* PbSnSi₄C₃Ge₃ (space group Cm): LDA (remark: doubtful: it includes the strain energy of another functional's geometry) energy of mixing from Sn2Si4C3Ge3 and Pb2Si4C3Ge3 in the Cm structure 41.69 meV/atom